* Ge2H6O2S (Cmcm, No. 63): MGGAC calculated smallest valence-to-conduction band gap at the same k-point 3.930 eV
* TiSnPtTe6 (Cm, No. 8): hybrid DFT (HSE06) calculated smallest valence-to-conduction band gap at the same k-point 0.745 eV